Relaxed structures from a DFT study of Al on Si's site next to B on Si's site in Si2N2O (Cmc21)

They can include metastable forms and reference structures, such as a clean host or a free molecule. Learned potentials proposed many of the starting structures, and made any amorphous part.

A periodic cell (AlBN64O32Si62, charge -1, net moment 1 μB), relaxed in DD-r2SCAN (31.1% exact exchange):
160
Lattice="-4.4162 -8.2106 -9.6588 4.4162 8.2106 -9.6588 13.2486 2.7369 0" pbc="T T T"
N 1.959 -0.682 -17.651
N 6.328 2.054 -17.658
N 11.301 2.049 -17.648
O 8.806 1.147 -17.178
O 13.253 3.846 -17.168
Si 1.576 0.819 -16.885
Si 7.251 0.819 -16.909
Si 10.362 0.823 -16.904
Si 11.696 3.546 -16.896
N 2.615 -2.112 -15.284
N 6.37 3.414 -15.257
N 1.92 0.73 -15.245
N 6.878 0.667 -15.244
N 10.659 0.673 -15.233
N 2.494 3.445 -15.232
N 11.312 3.398 -15.237
O -0.098 -1.268 -14.654
O 8.768 -1.181 -14.663
O 4.41 1.63 -14.728
O 8.848 4.343 -14.698
Al 1.554 -0.9 -14.505
Si 7.198 -0.841 -14.472
Si 10.334 -0.834 -14.476
Si 2.833 1.918 -14.506
Si 5.973 1.92 -14.5
Si 11.637 1.873 -14.481
Si 7.279 4.648 -14.493
Si 10.42 4.646 -14.485
N 6.335 -3.405 -12.81
N 2.468 -3.32 -12.775
N 6.757 -0.68 -12.825
N 10.743 -0.684 -12.821
N 2.487 2.035 -12.816
N 6.341 2.065 -12.835
N 11.217 2.062 -12.824
N 6.89 4.797 -12.833
N 10.825 4.806 -12.826
N 15.183 7.529 -12.819
N 2.064 -0.764 -12.687
O -0.013 -4.335 -12.306
O 4.264 -1.672 -12.267
O 8.776 1.062 -12.304
O 13.278 3.712 -12.333
O 4.412 3.875 -12.306
O 8.844 6.582 -12.321
Si -1.571 -4.647 -12.075
Si 1.571 -4.585 -12.075
Si 5.829 -1.924 -12.057
Si 7.203 0.797 -12.074
Si 10.348 0.808 -12.064
Si 11.688 3.525 -12.08
Si 2.852 3.551 -12.069
Si 5.978 3.56 -12.079
Si 7.275 6.294 -12.078
Si 10.414 6.297 -12.075
B 2.872 -2.003 -12.013
Si 1.6 0.807 -12.024
N 2.507 -2.072 -10.494
N -1.956 -4.794 -10.412
N 1.924 -4.79 -10.41
N 6.908 -4.793 -10.4
N 6.301 -2.058 -10.401
N 1.923 0.699 -10.366
N 6.863 0.673 -10.404
N 10.75 0.679 -10.403
N 2.476 3.418 -10.406
N 6.36 3.41 -10.421
N 11.337 3.41 -10.411
N 10.779 6.149 -10.412
N 6.903 6.15 -10.418
N 11.303 8.894 -10.41
N 15.191 8.892 -10.408
O -0.013 -6.606 -9.91
O 4.42 -3.92 -9.878
O 0.019 -1.153 -9.909
O 8.808 -1.137 -9.9
O 4.411 1.621 -9.891
O 8.846 4.33 -9.916
O 4.423 7.066 -9.883
O 13.249 7.085 -9.911
Si -1.575 -6.292 -9.66
Si 1.55 -6.285 -9.669
Si 2.857 -3.541 -9.702
Si 1.607 -0.863 -9.699
Si 7.239 -0.83 -9.662
Si 10.374 -0.825 -9.656
Si 11.705 1.901 -9.662
Si 7.279 4.646 -9.671
Si 10.41 4.643 -9.666
Si 11.686 7.395 -9.662
Si 14.811 7.394 -9.658
Si 16.109 10.126 -9.65
Si 5.971 -3.567 -9.648
Si 2.852 1.926 -9.637
Si 5.975 1.924 -9.647
Si 5.989 7.385 -9.647
N -1.942 -6.14 -8.001
N 2.482 -3.411 -8.021
N 6.365 -3.419 -7.987
N 1.958 -0.689 -8.018
N 6.896 -0.673 -7.99
N 10.754 -0.676 -7.993
N 2.492 2.067 -7.978
N 6.344 2.07 -7.984
N 11.327 2.052 -7.996
N 6.899 4.785 -8.022
N 10.788 4.782 -8.004
N 11.326 7.522 -7.996
N 15.171 7.532 -7.993
O 8.856 6.594 -7.6
O -0.002 -4.322 -7.483
O 4.428 -1.611 -7.471
O 8.829 1.147 -7.478
O 4.414 3.887 -7.453
O 13.266 3.86 -7.492
Si 1.565 -4.643 -7.262
Si 2.862 -1.924 -7.257
Si 1.581 0.807 -7.258
Si 7.306 6.275 -7.257
Si 10.395 6.281 -7.264
Si -1.565 -4.646 -7.243
Si 5.992 -1.92 -7.239
Si 7.262 0.832 -7.239
Si 10.393 0.829 -7.243
Si 2.849 3.572 -7.227
Si 5.987 3.581 -7.219
Si 11.704 3.553 -7.244
N 2.487 -2.065 -5.59
N 6.367 -2.06 -5.575
N 1.947 0.668 -5.59
N 6.886 0.688 -5.576
N 10.766 0.693 -5.578
N 2.442 3.418 -5.573
N 6.36 3.435 -5.558
N 11.342 3.423 -5.577
N 10.712 6.136 -5.589
O 0.008 -1.146 -5.059
O 8.833 -1.118 -5.061
O 4.413 1.624 -5.061
O 8.846 4.22 -4.996
Si 1.574 -0.828 -4.835
Si 7.267 -0.808 -4.826
Si 10.399 -0.809 -4.828
Si 2.845 1.919 -4.829
Si 5.981 1.942 -4.82
Si 11.694 1.921 -4.824
Si 10.383 4.63 -4.814
Si 7.302 4.675 -4.775
N 1.948 -0.677 -3.172
N 6.89 -0.657 -3.164
N 2.471 2.059 -3.167
N 6.36 2.097 -3.16
N 11.313 2.064 -3.162
O 13.244 3.866 -2.659
O 8.833 1.137 -2.643
Si 1.56 0.82 -2.415
Si 7.262 0.85 -2.413
Si 10.397 0.826 -2.411
Si 11.676 3.575 -2.408
N 1.931 0.675 -0.753

A periodic cell (AlBN64O32Si62, net moment 2 μB), relaxed in r2SCAN:
160
Lattice="-4.4423 -8.2515 -9.7119 4.4423 8.2515 -9.7119 13.327 2.7505 0" pbc="T T T"
N 1.943 -0.692 -17.762
N 11.385 2.056 -17.752
N 6.371 2.076 -17.747
O 13.324 3.901 -17.285
O 8.873 1.173 -17.215
Si 1.562 0.816 -17.024
Si 7.298 0.837 -16.986
Si 10.445 0.835 -16.977
Si 11.759 3.57 -17.003
N 1.925 0.667 -15.357
N 2.517 -2.048 -15.307
N 6.907 0.677 -15.319
N 10.834 0.692 -15.307
N 2.468 3.416 -15.299
N 6.397 3.426 -15.313
N 11.424 3.43 -15.323
O 0.023 -1.181 -14.787
O 8.882 -1.137 -14.829
O 8.927 4.325 -14.789
O 4.415 1.594 -14.71
Si 7.308 -0.828 -14.566
Si 10.454 -0.824 -14.566
Si 2.824 1.888 -14.582
Si 11.782 1.921 -14.556
Si 7.351 4.66 -14.562
Si 10.502 4.668 -14.555
Si 1.583 -0.81 -14.535
Si 6.008 1.924 -14.539
N 2.486 -3.4 -12.894
N 6.392 -3.438 -12.889
N 6.966 -0.689 -12.886
N 10.827 -0.678 -12.894
N 1.968 -0.606 -12.856
N 2.376 1.904 -12.88
N 6.432 2.063 -12.887
N 11.438 2.078 -12.879
N 7.009 4.81 -12.888
N 10.961 4.826 -12.898
N 15.142 7.595 -12.926
O -0.008 -4.325 -12.383
O 4.458 -1.591 -12.385
O 8.914 1.166 -12.381
O 4.514 3.886 -12.447
O 8.939 6.632 -12.41
O 13.499 3.827 -12.288
B 1.577 0.738 -12.171
Si -1.576 -4.671 -12.141
Si 1.563 -4.651 -12.142
Si 2.879 -1.885 -12.147
Si 6.029 -1.926 -12.136
Si 7.345 0.824 -12.136
Si 10.486 0.843 -12.139
Al 2.867 3.599 -12.133
Si 6.047 3.582 -12.148
Si 11.899 3.579 -12.124
Si 7.365 6.32 -12.142
Si 10.516 6.325 -12.148
N 1.993 0.654 -10.591
N -1.948 -4.817 -10.468
N 1.936 -4.802 -10.467
N 6.952 -4.829 -10.463
N 2.515 -2.056 -10.468
N 6.391 -2.074 -10.461
N 6.953 0.678 -10.463
N 10.837 0.686 -10.461
N 6.404 3.431 -10.463
N 11.427 3.448 -10.465
N 6.98 6.182 -10.468
N 10.835 6.188 -10.465
N 11.358 8.945 -10.465
N 15.275 8.916 -10.468
N 2.442 3.405 -10.372
O -0.009 -6.642 -9.962
O 4.448 -3.909 -9.961
O 8.887 -1.156 -9.957
O -0.002 -1.14 -9.97
O 4.439 1.586 -9.988
O 4.452 7.076 -9.966
O 13.303 7.127 -9.952
O 8.905 4.33 -9.949
Si -1.58 -6.325 -9.713
Si 1.559 -6.314 -9.71
Si 2.881 -3.579 -9.709
Si 6.022 -3.587 -9.711
Si 1.561 -0.843 -9.729
Si 7.316 -0.831 -9.705
Si 10.457 -0.826 -9.709
Si 2.877 1.92 -9.709
Si 6.022 1.923 -9.722
Si 11.751 1.934 -9.71
Si 7.333 4.668 -9.707
Si 10.475 4.675 -9.716
Si 6.025 7.409 -9.724
Si 11.734 7.442 -9.706
Si 14.871 7.426 -9.684
Si 16.206 10.157 -9.716
N 1.939 -0.686 -8.057
N -1.944 -6.183 -8.037
N 2.495 -3.434 -8.04
N 6.379 -3.44 -8.033
N 6.94 -0.684 -8.034
N 10.823 -0.684 -8.034
N 2.516 2.029 -8.025
N 6.367 2.068 -8.042
N 11.382 2.074 -8.042
N 6.944 4.82 -8.034
N 10.835 4.824 -8.037
N 11.374 7.579 -8.031
N 15.237 7.566 -8.009
O -0.011 -4.341 -7.492
O 4.441 -1.594 -7.548
O 8.877 1.165 -7.545
O 4.427 3.906 -7.542
O 13.331 3.901 -7.536
O 8.885 6.657 -7.531
Si -1.586 -4.676 -7.265
Si 1.566 -4.669 -7.269
Si 2.873 -1.925 -7.288
Si 6.01 -1.926 -7.281
Si 1.569 0.81 -7.272
Si 7.307 0.833 -7.287
Si 10.45 0.833 -7.292
Si 2.857 3.567 -7.286
Si 6.001 3.584 -7.289
Si 11.756 3.581 -7.28
Si 7.314 6.332 -7.277
Si 10.455 6.33 -7.279
N 2.518 -2.08 -5.612
N 6.371 -2.062 -5.605
N 1.939 0.665 -5.602
N 6.932 0.7 -5.614
N 10.83 0.687 -5.63
N 2.488 3.425 -5.611
N 11.394 3.43 -5.606
N 6.37 3.45 -5.611
N 10.824 6.178 -5.604
O 8.861 -1.145 -5.202
O 0.009 -1.172 -5.09
O 4.434 1.596 -5.113
O 8.883 4.334 -5.09
Si 7.309 -0.813 -4.87
Si 10.417 -0.81 -4.866
Si 2.864 1.917 -4.856
Si 6.001 1.937 -4.859
Si 11.761 1.911 -4.853
Si 7.312 4.684 -4.854
Si 1.582 -0.849 -4.845
Si 10.457 4.664 -4.85
N 1.977 -0.693 -3.177
N 6.98 -0.661 -3.185
N 2.502 2.067 -3.181
N 6.364 2.087 -3.184
N 11.381 2.06 -3.182
O 13.335 3.883 -2.684
O 8.861 1.264 -2.618
Si 1.581 0.817 -2.429
Si 10.419 0.83 -2.435
Si 7.306 0.858 -2.423
Si 11.761 3.565 -2.429
N 1.942 0.679 -0.754

A periodic cell (AlBN64O32Si62, charge -1, net moment 1 μB), relaxed in r2SCAN:
160
Lattice="-4.4423 -8.2515 -9.7119 4.4423 8.2515 -9.7119 13.327 2.7505 0" pbc="T T T"
N 6.359 2.063 -17.753
N 1.963 -0.688 -17.745
N 11.376 2.057 -17.742
O 8.859 1.17 -17.28
O 13.332 3.882 -17.273
Si 1.583 0.823 -16.976
Si 7.296 0.826 -17.001
Si 10.422 0.829 -16.995
Si 11.768 3.565 -16.988
N 2.638 -2.119 -15.365
N 1.921 0.733 -15.325
N 6.925 0.673 -15.326
N 10.717 0.678 -15.314
N 6.4 3.433 -15.338
N 11.388 3.416 -15.318
N 2.517 3.463 -15.312
O 8.82 -1.203 -14.755
O 4.434 1.62 -14.818
O 8.901 4.347 -14.786
O -0.093 -1.293 -14.741
Al 1.567 -0.905 -14.569
Si 7.243 -0.846 -14.552
Si 10.394 -0.839 -14.555
Si 2.85 1.923 -14.585
Si 6.005 1.927 -14.578
Si 11.713 1.88 -14.559
Si 7.324 4.669 -14.571
Si 10.481 4.666 -14.563
N 6.371 -3.424 -12.878
N 6.806 -0.684 -12.893
N 10.797 -0.689 -12.888
N 2.505 2.041 -12.883
N 6.37 2.074 -12.902
N 11.292 2.07 -12.892
N 6.938 4.818 -12.9
N 10.884 4.828 -12.893
N 15.265 7.563 -12.886
N 2.479 -3.329 -12.845
N 2.084 -0.771 -12.754
O -0.016 -4.339 -12.383
O 8.828 1.087 -12.38
O 13.359 3.745 -12.411
O 4.437 3.911 -12.383
O 8.897 6.631 -12.398
O 4.292 -1.679 -12.342
Si -1.582 -4.669 -12.14
Si 1.574 -4.604 -12.14
B 2.885 -1.993 -12.082
Si 5.868 -1.933 -12.122
Si 1.612 0.795 -12.093
Si 7.248 0.804 -12.139
Si 10.408 0.815 -12.13
Si 11.761 3.544 -12.145
Si 2.87 3.567 -12.133
Si 6.01 3.579 -12.144
Si 7.32 6.326 -12.143
Si 10.474 6.331 -12.14
N -1.961 -4.816 -10.466
N 1.928 -4.809 -10.466
N 6.955 -4.815 -10.454
N 2.531 -2.076 -10.55
N 6.334 -2.067 -10.455
N 6.911 0.678 -10.458
N 10.806 0.685 -10.457
N 2.499 3.437 -10.459
N 6.389 3.429 -10.475
N 11.412 3.429 -10.465
N 6.951 6.182 -10.472
N 10.835 6.183 -10.466
N 11.378 8.942 -10.465
N 15.274 8.937 -10.462
N 1.923 0.705 -10.419
O -0.012 -6.653 -9.974
O 0.017 -1.178 -9.969
O 8.861 -1.159 -9.962
O 4.436 1.61 -9.954
O 8.898 4.334 -9.98
O 13.327 7.104 -9.975
O 4.445 -3.954 -9.943
O 4.449 7.084 -9.947
Si 2.876 -3.556 -9.756
Si 1.612 -0.866 -9.75
Si -1.582 -6.325 -9.711
Si 1.558 -6.316 -9.721
Si 6.005 -3.586 -9.7
Si 7.284 -0.836 -9.714
Si 10.434 -0.831 -9.707
Si 2.868 1.933 -9.689
Si 6.006 1.931 -9.699
Si 11.776 1.909 -9.713
Si 7.323 4.666 -9.723
Si 10.469 4.665 -9.718
Si 6.023 7.42 -9.699
Si 11.757 7.431 -9.714
Si 14.897 7.429 -9.71
Si 16.206 10.174 -9.702
N 2.504 -3.429 -8.063
N 1.961 -0.694 -8.058
N 6.948 4.807 -8.063
N -1.946 -6.174 -8.042
N 6.394 -3.439 -8.027
N 6.944 -0.679 -8.031
N 10.811 -0.682 -8.033
N 2.514 2.075 -8.018
N 6.373 2.078 -8.025
N 11.4 2.06 -8.037
N 10.843 4.804 -8.045
N 11.4 7.558 -8.037
N 15.252 7.568 -8.033
O 8.908 6.645 -7.65
O -0.002 -4.326 -7.533
O 4.454 -1.6 -7.522
O 8.881 1.17 -7.527
O 4.439 3.924 -7.503
O 13.343 3.897 -7.54
Si -1.573 -4.668 -7.281
Si 1.573 -4.663 -7.301
Si 2.88 -1.931 -7.296
Si 6.025 -1.928 -7.277
Si 1.588 0.814 -7.296
Si 7.307 0.837 -7.278
Si 10.452 0.834 -7.282
Si 2.867 3.591 -7.266
Si 6.02 3.601 -7.26
Si 11.774 3.573 -7.283
Si 7.351 6.309 -7.295
Si 10.454 6.315 -7.302
N 2.51 -2.074 -5.617
N 6.397 -2.069 -5.603
N 1.951 0.674 -5.617
N 6.935 0.694 -5.604
N 10.822 0.698 -5.605
N 2.464 3.437 -5.601
N 11.414 3.441 -5.605
N 6.39 3.455 -5.587
N 10.768 6.168 -5.617
O 0.008 -1.168 -5.097
O 8.885 -1.141 -5.097
O 4.44 1.615 -5.095
O 8.896 4.223 -5.021
Si 1.581 -0.834 -4.86
Si 7.312 -0.814 -4.852
Si 10.459 -0.816 -4.854
Si 2.864 1.927 -4.854
Si 11.765 1.928 -4.85
Si 6.015 1.951 -4.846
Si 7.345 4.699 -4.804
Si 10.443 4.651 -4.839
N 1.953 -0.683 -3.186
N 6.937 -0.661 -3.179
N 2.492 2.067 -3.181
N 6.394 2.11 -3.175
N 11.388 2.071 -3.176
O 8.887 1.16 -2.667
O 13.324 3.901 -2.681
Si 1.568 0.825 -2.426
Si 10.458 0.83 -2.423
Si 7.307 0.857 -2.426
Si 11.749 3.592 -2.42
N 1.936 0.679 -0.754
